Calculated properties

Compound, Space group, Functional, Formation energy [eV/atom]
monoclinic Y₄SnSbSeS, "P2/m, no. 10", r2SCAN+SOC, -1.65